orthorhombic Ba4Y3AgAl4O15 [Cmc21, no. 36]
functional: r2SCAN meta-GGA
κ_lat along the a axis at 300 K from the phonon Boltzmann equation in r2SCAN: 1.01 W/(m K)
lattice thermal conductivity along the b axis at 300 K (BTE, r2SCAN): 1.23 W/(m K)
r2SCAN BTE lattice thermal conductivity along c at 300 K: 1.17 W/(m K)
phonon mean free path at which the normalized cumulative κL reaches 0.5 (BTE with r2SCAN, T = 300 K): 8.7 nm
isotopically pure average lattice thermal conductivity at 300 K (r2SCAN, BTE): 1.14 W/(m K)
r2SCAN BTE 4ph share of heat-carrying phonon scattering at T = 300 K: 20.6 %

trigonal Li2ScMgSnSb [P3m1, no. 156]
functional: r2SCAN meta-GGA
remark: without scattering by electrons; metallic, and in good metals electrons carry most of the heat; the lattice part leaves out scattering by electrons, so may be too high
κ_lat along the a axis at 300 K from the phonon Boltzmann equation in r2SCAN: 1.96 W/(m K)
lattice thermal conductivity along the b axis at 300 K (BTE, r2SCAN): 1.96 W/(m K)
r2SCAN BTE lattice thermal conductivity along c at 300 K: 1.85 W/(m K)
isotopically pure average lattice thermal conductivity at 300 K (r2SCAN, BTE): 1.94 W/(m K)
κL along the highest-κ direction at 300 K (r2SCAN, BTE): 1.96 W/(m K)